Simulation summary

With optB88-vdW on rev-vdW-DF2 geometries, we obtain for an ordered monolayer of the thiol C4H10S (R-SH → RS* + H*, R = butyl, H* on a surface anion) on pristine (010) surface of β-Ga2O3 (1.46 × 10¹⁴ molecules/cm², 1 per cell) (remark: this kind of calculation missed its lab check; such changes were mostly too negative) a vacuum level shift ΔE_vac on coating, excluding band bending of -1.51 eV. Calculations on oxygen diffusion along the (10-11)[1-210] symmetric tilt grain boundary in hexagonal close-packed titanium with r²SCAN (remark: this method missed its lab check) yield a total activation energy for diffusion along [1-210] of 1.99 eV, a total activation energy for diffusion along [10-1-2] of 2.11 eV, an activation energy in the easiest direction minus the bulk value of -0.26 eV and a minimum Q_gb plus segregation energy, relative to lattice diffusion of -0.31 eV. With DLPNO-CCSD(T)/CBS//B3LYP-D4 plus ωB97M-V/SMD solvation, we obtain for water-induced B-N bond scission in the B(NH2)(OH)-NHB(NH2)2 model cluster for boron nitride, aqueous phase (3 additional explicit water molecules, pure water, associative mechanism) (remark: this method missed its lab check) a Gibbs free energy of the reactant complex relative to the separated reactants at 25 °C of 21.0 kJ mol⁻¹, a ΔG for forming the first intermediate, an adduct, from the separate reactants at 25 °C of 83.1 kJ mol⁻¹, a ΔG‡ of TS2 (3 H transfers) measured from the separated reactants at 25 °C of 94.1 kJ mol⁻¹, a G_rel of intermediate 2 (adduct, 25 °C, reference: reactants at infinite separation) of 10.6 kJ mol⁻¹, a Gibbs free energy of the third intermediate (adduct) relative to the separated reactants at 25 °C of 39.6 kJ mol⁻¹ and a ΔG(TS4) vs. separated reactants (H transfer, 25 °C) of 40.4 kJ mol⁻¹. Calculations on an ordered monolayer of the carboxylic acid C9H18O2 (R-COOH → RCOO* + ½ H2, R = octyl) on bare (110) surface of RuAl (5.32 × 10¹⁴ molecules/cm², 2 per cell) with rev-vdW-DF2 (remark: this kind of calculation missed its lab check; r2SCAN+rVV10's magnetism here may be an artefact; such changes were mostly too negative) yield a work function shift relative to the uncoated surface of -1.43 eV. Calculations on the gas-phase dissociative electron attachment e⁻ + Ti(GeH3)(NMe2)3 → Ti(GeH3)(NMe2)2 + NMe2⁻ with B2GP-PLYP-D3(BJ)//ωB97X-D3(BJ) (remark: not checked against measurements) yield a minimum energy thermochemically required for the reaction at 0 K of 3.44 eV. With HSE06 band edges on the r2SCAN+rVV10 line-up, we obtain for a tetragonal P4mm PbZr0.5Ti0.5O3(001) slab between two Ni-terminated NiAl(001) contacts held at the same potential (17 cation planes thick, ending in (Zr,Ti)O2, ordered alloy, CsCl-type NiAl strained to fit the film, abrupt single-domain model) (remark: this method missed its lab check; carriers spilled into the film in r2SCAN+rVV10, so barriers and fields reflect a pinned band edge, not the interface) an electron barrier Φ_e at the interface with negative bound polarization charge of 1.57 eV, a φ_Bn at the interface where P points from the film into the electrode of 0.16 eV, a p-type SBH (polarization away from the interface) of 1.99 eV and a hole barrier height for polarization directed toward the interface of 3.39 eV. Calculations on a vacancy–H defect pair (V_Cd–H_i) in CdTe (cadmium(II) telluride) (charge +1, Cs symmetry, local vibrational mode: the highest of 3 found about its light atoms, mainly a stretch of Te-H) with RPBE at r2SCAN's lattice yield a harmonic frequency calculated in the 64-atom host supercell with one k-point of 1995 cm⁻¹. With ωB97M-V//r2SCAN+rVV10, we obtain for the reaction SnI4* → Sn vacancy + SnI4(g) at a top Sn atom (originally bonded to 6 F) on (001) SnF4 (surface unit cell of 1.65 nm²) (remark: not checked against measurements; a state may be metastable) an energy cost of releasing the etch product from the surface into the gas phase of 1.56 eV. With HSE06, we obtain for a Ge–Sn defect pair (Ge_Si–Sn_Si) in quartz (silicon(IV) oxide) (space group P3221) (charge -1, spin 1/2, about C1 symmetry, nucleus: Sn with 4 O at 1.97 to 2.08 Å, part of the defect and with the most spin) (remark: a lower, rearranged state exists) a local spin population from Voronoi analysis of 0.411 electrons, a s-projected spin magnetization within the atom's PAW sphere of 0.270 electrons, a p-projected spin magnetization within the atom's PAW sphere of 0.074 electrons, a d-orbital spin population in the atom's PAW sphere of 0.020 electrons and an atomic f spin population ρ_f (PAW sphere) of 0.013 electrons. With HSE06, we obtain for oxygen interstitial (O_i) in a-In-Ga-Zn-O with In:Ga:Zn = 2:3:1 (site that relaxes to a peroxide ion in charge state 0, with one O bonded to Ga at 1.90 Å and In at 2.16 Å and the second O to Ga at 1.94 Å and Zn at 2.18 Å, E_F = E_CBM, μ referenced to ½O2) (remark: a learned potential made the glass; not checked against measurements, and a related check on crystals missed; one site in one model; includes a lasting rearrangement of the glass) a formation energy of the defect in the -2 charge state of -1.80 eV. Calculations on a freestanding 0.66-nm-thick (112)-oriented thin film of NbP (niobium monophosphide) (space group I41md) ([11-1] transport at 300 K, asymmetrically terminated film of 6 atomic planes, Nb-terminated top side decorated with ordered H adatoms at an areal density of 3.4 nm⁻²) with r²SCAN (remark: not checked against measurements; very sensitive to the Fermi level; for the clean film: magnetic here, unlike the bulk, perhaps spuriously; for the clean film: functionals differ widely on its moments) yield a ballistic conductance relative to the clean film along the same crystal direction of 1.37. With rev-vdW-DF2, we obtain for the band of the bend of CH bonded to two C and Pt (mixed with the C-C stretch of CH bonded to two C and Pt; the 5th highest in wavenumber of 7 such; one mode per cell) at the reacting site after the step Pt(MeCp)Me3 → Pt(MeCp)Me2* + Me* on Ru(0001) with a (2×2) O adlayer at quarter-monolayer coverage in hcp hollows (1.0 nm² supercell) (remark: not checked against measurements; the product may have lower forms) an IR intensity per cell with the field normal to the surface of 0.0 km/mol. Calculations on a free-standing 0.87 nm thick (0001) film of TaSi2 (space group P6222) (4 atomic layers, 300 K, current along [11-20]) with r²SCAN (remark: not checked against measurements) yield a G_ball/W (ΔE_F = -0.2 eV) of 6.64 G₀/nm, a G_ball/W (ΔE_F = -0.1 eV) of 6.33 G₀/nm, a G_ball/W (ΔE_F = +0.1 eV) of 6.84 G₀/nm and a G_ball/W (ΔE_F = +0.2 eV) of 6.37 G₀/nm. Calculations on Br at a vacancy trap on the Si sublattice of Ti5Si3 (pentatitanium trisilicide) (space group P63/mcm) (bromine with 9 Ti and 2 Si in its coordination shell) with r²SCAN (remark: rough, from a coarse k-mesh) yield an Ω_rel of 2.1 Å^3. Calculations on an ordered monolayer of the phosphonic acid C6H7O3P (R-PO(OH)2 → RPO3* + H2, R = phenyl) on unmodified silver (111) (3.97 × 10¹⁴ molecules/cm², 2 per cell) with rev-vdW-DF2 (remark: this kind of calculation missed its lab check; such changes were mostly too negative) yield a work function shift relative to the uncoated surface of 0.24 eV. With HSE06 on r2SCAN geometries, we obtain for an O atom (bonded to 4 Ga; 2.73 Å from the defect) at an O vacancy (charge +2; the missing O was bonded to 1 In and 2 Ga; nearest metals Ga at 1.7 Å, Ga at 2.0 Å, In at 2.5 Å, Ga at 3.0 Å and Ga at 3.0 Å) in amorphous indium gallium oxide with an atomic In:Ga ratio of 1:2 (remark: such values missed their lab check; a learned potential made the glass) a ¹⁷O C_Q of -3.16 MHz.